DFT results

| compound | symmetry | system | functional | remark | result |
|---|---|---|---|---|---|
| elementary step BH2F* + * → BHF* + H* on Mo(111) | - | - | rev-vdW-DF2 | this method missed its lab check | activation energy from the adsorbed reactant 0.24 eV; energy of the activated complex relative to the reactant in the gas phase -1.72 eV |
| otherwise hydrogen-terminated Si(001) 2x1 surface | - | reaction SiH3Cl(g) → SiH2Cl* + H* (dissociative adsorption; SiH2Cl goes to the Ge atom and H to the Si atom) at the two atoms of one dimer (bare Si and bare Ge), 2.36 nm² cell | transition-state theory on ωB97M-V//r2SCAN+rVV10 | r2SCAN+rVV10 missed its lab check on barriers | log₁₀ of the rate of crossing the barrier from the gas, per free site, in s⁻¹, at p = 1 Torr and T = 400 °C 2.8; log₁₀ of the rate of crossing the barrier from the gas, per free site, in s⁻¹, at p = 1 Torr and T = 600 °C 2.6; log₁₀ of the rate of crossing the barrier from the gas, per free site, in s⁻¹, at p = 1 Torr and T = 800 °C 2.5; log₁₀ of the rate of crossing the barrier from the gas, per free site, in s⁻¹, at p = 1 Torr and T = 1000 °C 2.5; lg(k/s⁻¹), adsorbed state → TS, at 400 °C 10.2; lg(k/s⁻¹), adsorbed state → TS, at 600 °C 10.7 |
| amorphous In2O3 | - | In atom (bonded to 6 O at 2.09 to 2.36 Å), defect-free, quenched sample 1 | r2SCAN meta-GGA | such values missed their lab check, which had only other elements; a learned potential made the glass; the sign means little, as η is near 1 | QCC C_Q for In-115 -159 MHz; quadrupolar asymmetry parameter η_Q 0.94 |
| monoclinic gallium oxide | - | complex formed by a Cl-for-O substitution and a C-for-O substitution (Cl_O–C_O), charge -1, on the O site with 4 Ga at 1.87 to 2.07 Å and the O site with 3 Ga at 1.84 to 1.94 Å | r2SCAN meta-GGA | such values missed their lab check | initial-state O 1s core-level binding-energy shift relative to the perfect crystal, averaged over 2 atoms 2.5 Å from the defect center -1.10 eV; initial-state O 1s core-level binding-energy shift relative to the perfect crystal, averaged over 2 atoms 2.8 Å from the defect center -0.51 eV; initial-state O 1s core-level binding-energy shift relative to the perfect crystal, averaged over 2 atoms 3.8 Å from the defect center -0.40 eV; initial-state O 1s core-level binding-energy shift relative to the perfect crystal, averaged over 2 atoms 3.9 Å from the defect center -0.58 eV; initial-state O 1s core-level binding energy shift relative to the pristine crystal for an atom 4.4 Å from the defect center -0.07 eV |
| Os(hcp)/W(bcc) interface in the (0001)/(110) orientation | - | listed from the bottom up, matched at 15:14 surface cells, strained by up to 1%, each crystal's close-packed rows turned from the last one's by 11° | r2SCAN meta-GGA | this method missed its lab check; an idealized interface | work of adhesion between the lower Os and the upper W 5.59 J m⁻² |
| boron nitride (BN) | F-43m | vacancy-mediated Al diffusion on the B sublattice, path: the lowest for long-range travel, charge -3 | GGA-PBEsol | not checked against measurements | activation energy for migration 3.10 eV |
| one hydrogen atom introduced into the amorphous Ni50Zr50 structure | - | in one cell, at the most stable site, with nearby atoms Zr 2.03, Zr 2.05, Zr 2.11, Zr 2.12 Å away | r2SCAN meta-GGA | a learned potential made the glass | vibrational frequency ν_min of H (lowest of 3 modes, fixed host) 1053 cm^-1; ν_2 of H (fixed host, ν_1 ≤ ν_2 ≤ ν_3) 1170 cm^-1; H vibrational frequency (frozen host, highest of three modes) 1240 cm^-1 |
| Rh(CH3)Cl2* + H* → RhCl2* + CH4* on Rh(111) | - | - | r2SCAN+rVV10//rev-vdW-DF2 | this method puts whole depositions too far uphill; the slab's lower magnetic state isn't used | ΔE_rxn (species adsorbed separately) -0.01 eV |